At the ωB97M-V/SMD//B3LYP-D4 level, the aqueous cleavage of the Si-N bond of Si(OSiH3)2(NH2)-NHSiH3 (a cluster model of silicon oxynitride) by HO2⁻ (keeping its O-O bond) (3 further explicit waters, etchant at 1 mol/L, associative path) (remark: this method missed its lab check; the vibrations don't confirm a saddle) shows a Gibbs energy of activation Δ‡G for TS1 measured from the isolated reactants (formation of the Si-O bond, 25 °C) of 33.9 kJ mol⁻¹. According to r2SCAN-D4/SMD//B3LYP-D4, the aqueous cleavage of the Si-O bond of Si(OSiH3)(OH)2-OSiH3 (a cluster model of SiO2) by acid hydrolysis with H3O⁺ (6 further explicit waters, etchant at 1 mol/L, associative path) (remark: this method missed its lab check; in ωB97M-V/SMD it lies below a neighboring minimum, so is no barrier from that side; probably too high, as the hydronium must stay beside the bond) has a Gibbs energy of activation Δ‡G for TS1 measured from the isolated reactants (formation of the Si-O bond, 25 °C) of 69.1 kJ mol⁻¹ and a G_rel of the 3rd TS (Si–O bond scission with H transfer, T = 25 °C, zero at isolated reactants) of 70.7 kJ mol⁻¹. According to LC-ωPBE-D3(BJ)/SMD//B3LYP-D4, the aqueous cleavage of the Mo-O bond of MoO2(OH)-OMoO2OH (a cluster model of MoO3) by H3PO4 (3 further explicit waters, etchant at 1 mol/L, a path on which the metal first binds the new group) (remark: this method missed its lab check; includes the metal's uptake of water; the metal may hold too few waters; forms with a further bridge, which can be much lower, were left out) has a Gibbs free energy difference ΔG at 25 °C of transition state 1 (Mo-O formation accompanied by H transfer) with respect to the sum of the isolated reactants of 15.2 kJ mol⁻¹, a ΔG(separated reactants → intermediate) at 25 °C, with the bond still intact and a new ligand other than water on the metal of -18.4 kJ mol⁻¹, a ΔG of TS2 vs. separated reactants (Mo–O cleavage, 25 °C) of 16.3 kJ mol⁻¹ and a G(product complex) − G(separated reactants) at 25 °C of -4.1 kJ mol⁻¹. At the LC-ωPBE-D3(BJ)/SMD//B3LYP-D4 level, the reaction SiF3-SiH2SiH3 + F⁻ (Si-Si cleavage, aqueous, Si cluster model) (3 further explicit waters, etchant at 1 mol/L, associative path) (remark: this method missed its lab check; no saddle was found, so a constrained structure stands in for it) shows a Gibbs energy of activation Δ‡G for TS1 measured from the isolated reactants (formation of the Si-F bond, 25 °C) of 28.9 kJ mol⁻¹. At the LC-ωPBE-D3(BJ)/SMD//B3LYP-D4 level, the aqueous cleavage of the Si-O bond of Si(OSi(OH)3)(OH)2-OSi(OH)3 (a cluster model of SiO2) by water (helped by H3PO4) (3 further explicit waters, etchant at 1 mol/L, associative path) (remark: this method missed its lab check; in ωB97M-V/SMD it lies below a neighboring minimum, so is no barrier from that side) shows a Gibbs energy of activation Δ‡G for TS1 measured from the isolated reactants (formation of the Si-O bond, 25 °C) of 54.8 kJ mol⁻¹. According to PBE0-D3(BJ)/SMD//B3LYP-D4, the aqueous cleavage of the Ge-O bond of Ge(OH)3-OSiH3 (a cluster model of SiGe's oxide) by acid hydrolysis with H3O⁺ (1 further explicit water, etchant at 1 mol/L, associative path) (remark: this method missed its lab check; in ωB97M-V/SMD it lies below a neighboring minimum, so is no barrier from that side; with so few waters the separated reactants lie too high, so the etchant seems too reactive) has a Gibbs free energy difference ΔG at 25 °C of transition state 1 (Ge-O formation accompanied by H transfer) with respect to the sum of the isolated reactants of 53.7 kJ mol⁻¹ and a Gibbs free energy of the second transition state (H transfer) relative to the separated reactants at 25 °C of 50.6 kJ mol⁻¹. According to r2SCAN-D4/SMD//B3LYP-D4, the aqueous oxidation of the In-Sb bond of InCl2(H2O)-SbH2 (a cluster model of InSb) by H2O2 (3 further explicit waters, etchant at 1 mol/L, multistep oxidation) (remark: this method missed its lab check; includes the metal's uptake of water; the metal may hold too few waters) has a free energy of TS1 with respect to the isolated reactants at 25 °C (In–O formation with 2 H transfers) of 43.6 kJ mol⁻¹, a ΔG(separated reactants → intermediate) at 25 °C, with the bond still intact and a new ligand other than water on the metal of 27.3 kJ mol⁻¹ and a ΔG(TS2) vs. separated reactants (Sb–O forming, In–Sb and O–O breaking, 25 °C) of 71.9 kJ mol⁻¹. According to ωB97M-V/C-PCM//B3LYP-D4, the aqueous cleavage of the Si-H bond of Si(SiH3)(OH)2-H (a cluster model of silicon) by OH⁻ with N(CH3)4⁺ (3 further explicit waters, etchant at 1 mol/L, its parts already together, associative path) (remark: this method missed its lab check; no saddle was found, so a constrained structure stands in for it) has a Gibbs energy of activation Δ‡G for TS1 measured from the isolated reactants (formation of the Si-O bond, 25 °C) of 13.9 kJ mol⁻¹. According to r2SCAN-D4/SMD//B3LYP-D4, the aqueous oxidation of the Si-Si bond of SiH(OH)2-SiH3 (a cluster model of silicon) by H2O2 with HF (3 further explicit waters, etchant at 1 mol/L, its parts already together, multistep oxidation) (remark: this method missed its lab check; in ωB97M-V/SMD it lies below a neighboring minimum, so is no barrier from that side) has a Gibbs free energy difference ΔG at 25 °C of transition state 1 (Si-O formation accompanied by H transfer) with respect to the sum of the isolated reactants of 44.9 kJ mol⁻¹. According to PBE0-D3(BJ)/SMD//B3LYP-D4, H3O⁺ attack on SiH(SiH3)F-SiH3 (a molecular model of silicon) in water with hydrolysis of the Si–Si bond (3 further explicit waters, etchant at 1 mol/L, associative path) (remark: this method missed its lab check; no saddle was found, so a constrained structure stands in for it; probably too high, as the hydronium must stay beside the bond) has a Gibbs energy of activation Δ‡G for TS1 measured from the isolated reactants (formation of the Si-O bond, 25 °C) of 74.5 kJ mol⁻¹. According to LC-ωPBE-D3(BJ)/SMD//B3LYP-D4, the aqueous cleavage of the Ga-N bond of [Ga(OH)3-NH2]⁻ (a cluster model of GaN in an alkali) by F⁻ (3 further explicit waters, etchant at 1 mol/L, a path on which the metal first binds the new group) (remark: this method missed its lab check; continuum solvation is poor at so high a charge; includes the metal's uptake of water; the metal may hold too few waters) has a Gibbs energy of activation Δ‡G for TS1 measured from the isolated reactants (formation of the Ga-F bond, 25 °C) of 54.1 kJ mol⁻¹. According to r2SCAN-D4/SMD//B3LYP-D4, aqueous Ge-Si scission with HF2⁻ as the etching species (GeH2F-SiH3 cluster for SiGe) (3 further explicit waters, etchant at 1 mol/L, associative path) (remark: this method missed its lab check; no saddle was found, so a constrained structure stands in for it) has a Gibbs free energy difference ΔG at 25 °C of transition state 1 (Ge-F formation accompanied by H transfer) with respect to the sum of the isolated reactants of 29.2 kJ mol⁻¹ and a ΔG of TS2 vs. separated reactants (Ge–Si cleavage, 25 °C) of 146.5 kJ mol⁻¹. At the ωB97M-V/C-PCM//B3LYP-D4 level, the aqueous cleavage of the Si-Si bond of Si(SiH3)F2-SiH3 (a cluster model of silicon) by HF2⁻ (4 further explicit waters, etchant at 1 mol/L, associative path) (remark: this method missed its lab check; no saddle was found, so a constrained structure stands in for it) shows a Gibbs energy of activation Δ‡G for TS1 measured from the isolated reactants (formation of the Si-F bond, 25 °C) of 38.6 kJ mol⁻¹. At the PBE0-D3(BJ)/SMD//B3LYP-D4 level, aqueous Si-C bond cleavage of SiF3-CH=CH2 by HF2⁻ (cluster model of an as-deposited or plasma-treated low-k film) (3 further explicit waters, etchant at 1 mol/L, associative path) (remark: this method missed its lab check; no saddle was found, so a constrained structure stands in for it) shows a Gibbs energy of activation Δ‡G for TS1 measured from the isolated reactants (formation of the Si-F bond, 25 °C) of 33.1 kJ mol⁻¹. According to PBE0-D3(BJ)/SMD//B3LYP-D4, the aqueous oxidation of the Ge-Ge bond of Ge(OGeH3)(GeH3)2-GeH3 (a cluster model of germanium under its native oxide) by HO2⁻ (3 further explicit waters, etchant at 1 mol/L, multistep oxidation) (remark: this method missed its lab check; no saddle was found, so a constrained structure stands in for it) has a Gibbs energy of activation Δ‡G for TS1 measured from the isolated reactants (formation of the Ge-O bond, 25 °C) of 26.0 kJ mol⁻¹. According to ωB97M-V/C-PCM//B3LYP-D4, Si–Si bond cleavage in the silicon cluster model SiH2F-SiH3 by OH⁻ in the presence of N(CH3)4⁺ in aqueous solution (3 further explicit waters, etchant at 1 mol/L, its parts already together, associative path) (remark: this method missed its lab check; no saddle was found, so a constrained structure stands in for it; in ωB97M-V/SMD it lies below a neighboring minimum, so is no barrier from that side) has a Gibbs energy of activation Δ‡G for TS1 measured from the isolated reactants (formation of the Si-O bond, 25 °C) of 29.8 kJ mol⁻¹. At the ωB97M-V/SMD//B3LYP-D4 level, Ge-H cleavage, GeH2(SiH3)-H cluster for SiGe, OH⁻ with N(CH3)4⁺, aqueous (3 further explicit waters, etchant at 1 mol/L, its parts already together, direct path with no adduct) (remark: this method missed its lab check; no saddle was found, so a constrained structure stands in for it) shows a relative Gibbs free energy of TS1 (Ge-O bond making, Ge-H bond breaking, 25 °C, separated reactants = 0) of 115.4 kJ mol⁻¹. According to ωB97M-V/SMD//B3LYP-D4, the aqueous cleavage of the Ge-Ge bond of Ge(OH)-Ge at a corner of a ten-atom cage cut from germanium and capped with H, as on a (111) face (a cluster model of germanium) by F⁻ (3 further explicit waters, etchant at 1 mol/L, direct path with no adduct) (remark: this method missed its lab check; no saddle was found, so a constrained structure stands in for it) has a Gibbs free energy of the first transition state (Ge-F bond formation and Ge-Ge bond cleavage) relative to the separated reactants at 25 °C of 108.5 kJ mol⁻¹. At the PBE0-D3(BJ)/SMD//B3LYP-D4 level, the aqueous cleavage of the Si-Br bond of Si(SiH3)3-Br (a cluster model of silicon after a halogen's etch) by water (helped by H3PO4) (3 further explicit waters, etchant at 1 mol/L, associative path) (remark: this method missed its lab check; no saddle was found, so a constrained structure stands in for it) shows a Gibbs energy of activation Δ‡G for TS1 measured from the isolated reactants (formation of the Si-O bond, 25 °C) of 36.4 kJ mol⁻¹. According to ωB97M-V/C-PCM//B3LYP-D4, the aqueous cleavage of the Sn-O bond of Sn(OH)F2-OSn(OH)3 (a cluster model of SnO2) by F⁻ (3 further explicit waters, etchant at 1 mol/L, a path on which the metal first binds the new group) (remark: this method missed its lab check; the vibrations don't confirm a saddle; includes the metal's uptake of water; the metal may hold too few waters; forms with a further bridge, which can be much lower, were left out) has a Gibbs free energy difference ΔG at 25 °C of transition state 1 (Sn-F formation accompanied by H transfer) with respect to the sum of the isolated reactants of -126.5 kJ mol⁻¹. According to ωB97M-V/SMD//B3LYP-D4, aqueous Si-N scission with HF2⁻ as the etching species (Si(NH2)3-NHBH2 cluster for SiBN) (3 further explicit waters, etchant at 1 mol/L, associative path) (remark: this method missed its lab check) has a Gibbs free energy difference ΔG at 25 °C of transition state 1 (Si-F formation accompanied by H transfer) with respect to the sum of the isolated reactants of 52.3 kJ mol⁻¹, a free energy of the adduct intermediate relative to the isolated reactants at 25 °C of 47.0 kJ mol⁻¹ and a G(TS2) − G(separated reactants) for Si–N bond breaking with H transfer at 25 °C of 60.2 kJ mol⁻¹. According to ωB97M-V/SMD//B3LYP-D4, the GeF3-NH2 + HCl reaction in water (Ge–N cleavage, cluster model of an oxidized Ge nitride surface) (3 further explicit waters, etchant at 1 mol/L, its parts already together, associative path) (remark: this method missed its lab check; no saddle was found, so a constrained structure stands in for it) has a Gibbs energy of activation Δ‡G for TS1 measured from the isolated reactants (formation of the Ge-Cl bond, 25 °C) of 31.1 kJ mol⁻¹. According to ωB97M-V/SMD//B3LYP-D4, Si-H bond oxidation by H2O2 in water (SiGe cluster model SiH(GeH3)(OH)-H) (3 further explicit waters, etchant at 1 mol/L, multistep oxidation) (remark: this method missed its lab check; in ωB97M-V/SMD it lies below a neighboring minimum, so is no barrier from that side) has a free energy of TS1 with respect to the isolated reactants at 25 °C (Si–O formation with 2 H transfers) of 76.2 kJ mol⁻¹. According to PBE0-D3(BJ)/SMD//B3LYP-D4, the aqueous oxidation of the Ge-Ge bond of Ge(GeH3)(OH)2-GeH3 (a cluster model of germanium) by peracetic acid (3 further explicit waters, etchant at 1 mol/L, multistep oxidation) (remark: this method missed its lab check) has a Gibbs free energy difference ΔG at 25 °C of transition state 1 (Ge-O formation accompanied by H transfer) with respect to the sum of the isolated reactants of 70.5 kJ mol⁻¹, a free energy of the adduct intermediate relative to the isolated reactants at 25 °C of 33.0 kJ mol⁻¹ and a Gibbs free energy of TS2 relative to separated reactants (formation of 2 Ge–O bonds, Ge–Ge and O–O cleavage, 25 °C) of 83.9 kJ mol⁻¹. According to ωB97M-V/SMD//B3LYP-D4, HF-mediated Ge–O cleavage of Ge(OH)F2-OSiH3 in water (cluster model for the oxide of SiGe) (3 further explicit waters, etchant at 1 mol/L, associative path) (remark: this method missed its lab check) has a free energy of TS1 with respect to the isolated reactants at 25 °C (Ge–F formation with 2 H transfers) of 21.8 kJ mol⁻¹, a ΔG for forming the first intermediate, an adduct, from the separate reactants at 25 °C of -11.9 kJ mol⁻¹, a ΔG(TS2, Ge–O formation + H transfer) vs. separated reactants at 25 °C of 1.6 kJ mol⁻¹, a ΔG(IM2) relative to isolated reactants (adduct, T = 25 °C) of -32.0 kJ mol⁻¹, a G(TS3, 2 H transfers) − ΣG(isolated reactants) at 25 °C of -9.1 kJ mol⁻¹ and an Int3 adduct free energy vs. free reactants (25 °C) of -15.4 kJ mol⁻¹. According to ωB97M-V/C-PCM//B3LYP-D4, the aqueous cleavage of the Si-F bond of Si(SiH3)3-F (a cluster model of silicon after a halogen's etch) by acid hydrolysis with H3O⁺ (4 further explicit waters, etchant at 1 mol/L, associative path) (remark: this method missed its lab check; no saddle was found, so a constrained structure stands in for it; probably too high, as the hydronium must stay beside the bond) has a Gibbs energy of activation Δ‡G for TS1 measured from the isolated reactants (formation of the Si-O bond, 25 °C) of 87.8 kJ mol⁻¹. According to r2SCAN-D4/SMD//B3LYP-D4, HCl-induced splitting of Al(OH)2(H2O)-OAl(OH)2(H2O) (Al2O3 model cluster) at its Al–O bond under aqueous conditions (3 further explicit waters, etchant at 1 mol/L, its parts already together, a path on which the metal first binds the new group) (remark: this method missed its lab check; includes the metal's uptake of water; the metal may hold too few waters; forms with a further bridge, which can be much lower, were left out) has a Gibbs free energy difference ΔG at 25 °C of transition state 1 (Al-Cl formation accompanied by H transfer) with respect to the sum of the isolated reactants of -33.5 kJ mol⁻¹, a ΔG(separated reactants → intermediate) at 25 °C, with the bond still intact and a new ligand other than water on the metal of -39.4 kJ mol⁻¹ and a G(product complex) − G(separated reactants) at 25 °C of -24.2 kJ mol⁻¹. At the r2SCAN-D4/SMD//B3LYP-D4 level, the reaction of the F⁻ anion with Y(OH)2(H2O)–OY(OH)2(H2O) (model compound for Y2O3) that cleaves the Y–O linkage in water (3 further explicit waters, etchant at 1 mol/L, a path on which the metal first binds the new group) (remark: this method missed its lab check; includes the metal's uptake of water; the metal may hold too few waters; forms with a further bridge, which can be much lower, were left out) shows a Gibbs energy of activation Δ‡G for TS1 measured from the isolated reactants (formation of the Y-F bond, 25 °C) of -34.0 kJ mol⁻¹ and a G(product complex) − G(separated reactants) at 25 °C of -50.3 kJ mol⁻¹. At the r2SCAN-D4/SMD//B3LYP-D4 level, the aqueous oxidation of the Si-Si bond of Si(OH)F-Si on an edge of a ten-atom cage cut from silicon and capped with H, as on a (100) face (a cluster model of silicon) by ClO⁻ (3 further explicit waters, etchant at 1 mol/L, multistep oxidation) (remark: this method missed its lab check; no saddle was found, so a constrained structure stands in for it) shows a Gibbs energy of activation Δ‡G for TS1 measured from the isolated reactants (formation of the Si-O bond, 25 °C) of 24.6 kJ mol⁻¹. According to ωB97M-V/SMD//B3LYP-D4, the aqueous oxidation of the Si-Si bond of SiH3-SiH3 (a cluster model of silicon) by H2O2 with HCl (3 further explicit waters, etchant at 1 mol/L, its parts already together, multistep oxidation) (remark: this method missed its lab check; the vibrations don't confirm a saddle) has a Gibbs energy of activation Δ‡G for TS1 measured from the isolated reactants (formation of the Si-O bond, 25 °C) of 134.4 kJ mol⁻¹. At the PBE0-D3(BJ)/SMD//B3LYP-D4 level, Sn–O bond cleavage in the Sn(OH)3–OGa(OH)2(H2O) cluster (model of oxides of In, Ga, Zn or Sn such as IGZO or ITO) by aqueous HF2⁻ (3 further explicit waters, etchant at 1 mol/L, a path on which the metal first binds the new group) (remark: this method missed its lab check; includes the metal's uptake of water; the metal may hold too few waters; forms with a further bridge, which can be much lower, were left out) shows a Gibbs free energy difference ΔG at 25 °C of transition state 1 (Sn-F formation accompanied by H transfer) with respect to the sum of the isolated reactants of -22.2 kJ mol⁻¹ and a ΔG of TS2 vs. separated reactants (Sn–O cleavage, 25 °C) of -44.2 kJ mol⁻¹. At the PBE0-D3(BJ)/SMD//B3LYP-D4 level, HCl-induced splitting of In(OH)F(H2O)-NHIn(OH)2(H2O) (InN model cluster) at its In–N bond under aqueous conditions (3 further explicit waters, etchant at 1 mol/L, its parts already together, a path on which the metal first binds the new group) (remark: this method missed its lab check; the vibrations don't confirm a saddle; includes the metal's uptake of water; the metal may hold too few waters; forms with a further bridge, which can be much lower, were left out) shows a Gibbs energy of activation Δ‡G for TS1 measured from the isolated reactants (formation of the In-Cl bond, 25 °C) of -50.4 kJ mol⁻¹.